Calculated properties

According to HSE06 hybrid DFT, Li$_3$YBr$_6$ (space group C2/c, No. 15) has a theoretical band gap of 5.29 eV.
At the HSE06 hybrid DFT level, Yb$_2$(C$_3$H$_2$O$_6$)$_3$·6H$_2$O (space group R32, No. 155) shows a theoretical band gap of 4.22 eV.
At the HSE06 hybrid DFT level, cubic LaTiO3 (space group Pm-3m) shows a theoretical band gap of 0.00 eV. As measured, LaTiO3 (orthorhombic perovskite, Pbnm, Pnma) has a band gap of 0.2 eV.
At the HSE06 hybrid DFT level, NaSi$_2$N$_3$ (space group Cmc2$_1$, No. 36) shows a theoretical band gap of 5.76 eV.
At the r2SCAN+U+rVV10 level, Cs3KCo2Cl8 (space group P-3m1) shows a theoretical band gap of 3.59 eV.
According to HSE06 hybrid DFT, YMgO(BO$_3$) (space group Pnma, No. 62) has a theoretical band gap of 6.13 eV.
At the HSE06 hybrid DFT level, TlSr$_4$Fe$_2$O$_9$ (space group Fmm2, No. 42) shows a theoretical band gap of 0.00 eV.
At the HSE06 hybrid DFT level, Ba$_3$CuSb$_2$O$_9$ (space group Cmc2$_1$, No. 36) shows a theoretical band gap of 2.21 eV.
According to HSE06 hybrid DFT, Ca3B2N4 (space group Cmce) has a theoretical band gap of 3.65 eV.
At the HSE06 hybrid DFT level, Am(BH$_4$)$_2$ (space group Fdd2, No. 43) shows a theoretical band gap of 1.83 eV.
At the HSE06 hybrid DFT level, Rb$_6$BaCl$_8$ (space group Fm$\bar{3}$m, No. 225) shows a theoretical band gap of 6.46 eV.
According to HSE06 hybrid DFT, Pb$_2$UO$_5$ (space group C2/c, No. 15) has a theoretical band gap of 3.11 eV.
According to r2SCAN meta-GGA, MgRh6Ge3P (space group P-6m2) has a theoretical band gap of 0.00 eV.
At the HSE06 hybrid DFT level, Rb$_3$SeF (space group Pm$\bar{3}$m, No. 221) shows a theoretical band gap of 3.03 eV.
According to r2SCAN+U, CrSbO$_4$ (space group P2$_1$/c, No. 14) has a theoretical band gap of 2.41 eV.
At the r2SCAN+rVV10 level, C$_7$H$_9$ClN$_4$O$_4$S (space group P$\bar{1}$, No. 2) shows a theoretical band gap of 2.05 eV.
According to r2SCAN+rVV10, CsCu₂PtCl₈ (space group R3̄) has a theoretical band gap of 0.00 eV.
According to r2SCAN meta-GGA, La$_3$YIn$_4$ (space group P4/mmm, No. 123) has a theoretical band gap of 0.00 eV.
At the HSE06 hybrid DFT level, Zr$_3$S$_4$ (space group Cmmm, No. 65) shows a theoretical band gap of 0.00 eV.
According to HSE06 hybrid DFT, MnTa$_3$S$_6$ (space group P6$_3$22, No. 182) has a theoretical band gap of 0.00 eV. In experiments on it, the band gap is 0 eV (metallic, no gap).
At the HSE06 hybrid DFT level, Rb$_4$N$_2$Cl$_3$ (space group C2/c, No. 15) shows a theoretical band gap of 1.87 eV.
According to GW (G₀W₀@r2SCAN), BaCa$_2$V$_2$O$_8$ (space group R$\bar{3}$, No. 148) has a theoretical band gap of 6.16 eV.
At the HSE06 hybrid DFT level, CuRu$_2$O$_6$ (space group P321, No. 150) shows a theoretical band gap of 0.00 eV.
According to HSE06 hybrid DFT, Li$_4$Sc$_3$InS$_8$ (space group R$\bar{3}$m, No. 166) has a theoretical band gap of 2.31 eV.
At the HSE06 hybrid DFT level, GaAlS$_3$ (space group Cc, No. 9) shows a theoretical band gap of 3.36 eV.
At the HSE06 hybrid DFT level, Ca$_2$HfS$_4$ (space group Pbam, No. 55) shows a theoretical band gap of 2.35 eV.
According to HSE06 hybrid DFT, RbTlNpSe3 (space group P21/m) has a theoretical band gap of 1.69 eV.
At the HSE06 hybrid DFT level, BaHgP$_2$O$_7$ (space group P$\bar{1}$, No. 2) shows a theoretical band gap of 3.99 eV.
According to HSE06 hybrid DFT, SrCu2S2 (space group Fddd) has a theoretical band gap of 1.93 eV.
According to HSE06 hybrid DFT, Fe$_4$O$_3$F$_5$ (space group Pc, No. 7) has a theoretical band gap of 1.59 eV.
At the HSE06 hybrid DFT level, Na$_2$Co(AsO$_4$)(CO$_3$) (space group P2$_1$/m, No. 11) shows a theoretical band gap of 4.04 eV.
According to r2SCAN meta-GGA, Heusler Ir$_2$MnAl (space group Fm$\bar{3}$m, No. 225) has a theoretical band gap of 0.00 eV.